First-principles data

## MgS (F-43m)
full matrix elements in PBEsol, on HSE06's bands results
μp (full-matrix-element calculation): 9 cm2/V·s